compound  symmetry  system  method  remark  result
monoclinic SrTi(AsO4)2  C2/m, #12  electrons in the conduction band  r2SCAN + spin-orbit coupling  -  thermoelectric power at 900 K and a carrier density of 1e+18 cm⁻³ -713 μV/K; thermoelectric power at 900 K and a carrier density of 1e+19 cm⁻³ -515 μV/K; thermoelectric power at 900 K and a carrier density of 1e+20 cm⁻³ -317 μV/K; thermoelectric power at 900 K and a carrier density of 1e+21 cm⁻³ -130 μV/K
cubic Ga4As3N  P-43m, #215  electrons in the conduction band  r2SCAN + spin-orbit coupling  The undoped crystal's own electrons and holes change the coefficient by 10 μV/K or more up to 10²⁰ per cm³ at 300 K, up to 10²⁰ at 600 K and up to 10²⁰ at 900 K, and the second set's often at heavier doping and lower temperature too. Those values, of which some even have their sign reversed, hang on the overlap, and on giving electrons and holes the same relaxation time. r2SCAN can close a real gap. HSE06 gives these bands no gap  thermoelectric power at 900 K and a carrier density of 1e+18 cm⁻³ 30 μV/K; thermoelectric power at 900 K and a carrier density of 1e+19 cm⁻³ 27 μV/K; thermoelectric power at 900 K and a carrier density of 1e+20 cm⁻³ -2 μV/K